Calculated properties

When a (110)-oriented surface of orthorhombic InGaNAs (Pmc2₁) (6.6 Å film) is calculated with N12, the electron affinity is 3.91 eV.
We ran r2SCAN on a (100)-oriented surface of tetragonal BeZnSn₂As₄ (I4̄2m) (11.5 Å film) and found that its electron affinity is 4.44 eV.
When a (010)-oriented surface of monoclinic In₂Ga₂STe₅ (Cm) (8.3 Å film) is calculated with HSE06, the electron affinity is 3.79 eV.
We ran r2SCAN+SOC on the (010) surface of CsRb2LaF6 (C2/m) (7.0 Å film) and found that its electron affinity is 0.77 eV.
We ran r2SCAN on a (010)-oriented surface of orthorhombic BiGaO₃ (Pmc2₁) (17.6 Å film) and found that its electron affinity is 3.72 eV.
When a sheet of hexagonal vanadium diselenide (P6̄m2) (1 layer) is calculated with SCAN+rVV10, the electron affinity is 5.21 eV.
We ran rVV10 on a sheet of monoclinic Hf₃TiS₄Se₄ (Pm) (2 layers) and found that its electron affinity is 5.53 eV.
We ran r2SCAN on a (100)-oriented surface of orthorhombic ordered HgSe₀.₅Te₀.₅ (Pmn2₁) (9.0 Å film) and found that its electron affinity is 4.42 eV.